| crystal | space group | system | theory | average partial charge from Bader analysis of 2 zirconium atoms 2.5 Å away from the defect center [e] | atoms-in-molecules (AIM) charge of one zirconium atom 2.7 Å from the defect's center [e] | atoms-in-molecules (AIM) charge of one oxygen atom 2.7 Å from the defect's center [e] | partial charge q from Bader analysis of one O atom 2.8 Å away from the defect center, the lower in signed value of 2 types there [e] | q_Bader(O) for one atom 2.8 Å from the defect center (higher of 2 distinct values at this distance) [e] | atoms-in-molecules (AIM) charge of one zirconium atom 2.8 Å from the defect's center [e] |
|---|---|---|---|---|---|---|---|---|---|
| monoclinic ZrO₂ | P2₁/c | As(O), O site (3 × Zr, 2.05–2.16 Å), q = -1 | r2SCAN meta-GGA | 2.43 | 2.50 | -1.30 | -1.36 | -1.30 | 2.59 |